DFT results

compound & space group & case & method & remark & (3+/-) transition level above the valence band [eV] & (3+/-) transition level below the conduction band [eV] \\
\hline
HZO & P2$_{1}$, #4 & interstitial B atom (B$_{i}$), alloy with ordered site occupancies & HSE06 & a lower state may be missing; the host's gap may be too narrow; this method missed its lab check & 4.21 & 1.54 \\